Formula; Symmetry; Theory; Volume-specific absorption cross-section σ_abs/V of a small sphere in H₂O (400–700 nm) [μm²/μm³]; Volume-specific absorption cross-section σ_abs/V of a small sphere in H₂O (700–1350 nm) [μm²/μm³]
Mo6Nb5Ti; Immm, No. 71; r²SCAN; 12; 3.8
SnInSc4C2; P-6m2, No. 187; r²SCAN; 20; 5.4
BiPd9La2; P4/mmm, No. 123; r²SCAN; 12; 5.7
Ag4Cu3; I4/mmm, No. 139; r²SCAN; 34; 0.63
ZnBa3Si3; Imm2, No. 44; r²SCAN; 13; 5.3
AgCa2Si; Fm-3m, No. 225; r²SCAN; 19; 7.3
Cr3W2Si; R-3m, No. 166; r²SCAN; 10; 4.2
SrCaSi2; Pmc21; r²SCAN; 11; 5.2